Computed values

## TcNi2B2 [C2/m], (20-1) surface, no spin
DFT (r2SCAN) results
surface energy σ: 2.51 J m⁻²

## SrNb2 [Fd-3m]
DFT (r2SCAN) results
ΔH_f: 0.81 eV atom⁻¹

## Li2AgBi [Pnma], start: HSE06
G0W0@HSE06 with spin-orbit coupling results
energy margin of the topological classification (G0W0): 0.00 eV
signed inversion gap at the G0W0 level (negative when bands are inverted): 0.00 eV
lasting inversion energy from one-shot GW: 0.00 eV

## Ca5La3Ni2Ti4N12 [Amm2]
DFT (r2SCAN) results
modulus of rigidity (G): 39 GPa
E: 105 GPa

## CuGa3O5 [P-6m2], non-spin-polarized
DFT (r2SCAN) results
theoretical minimum vertical gap between the valence and conduction bands: 1.74 eV

## NbPd3Te3 [Pmma]
r²SCAN+rVV10 results
magnetic moment: 0.00 μB per atom

## ZnTi2GeS6 [P-3m1]
r²SCAN+rVV10 results
ΔH_f: -0.98 eV atom⁻¹

## CsFeO2 [Cmce]
r²SCAN+U results
B_0: 36 GPa